| Formula | Space group | Functional | Remark | Heat of formation [eV/atom] |
|---|---|---|---|---|
| Ca$_2$ZnO$_3$ | Immm, #71 | DFT-LDA | doubtful: it includes the strain energy of another functional's geometry | -2.94 |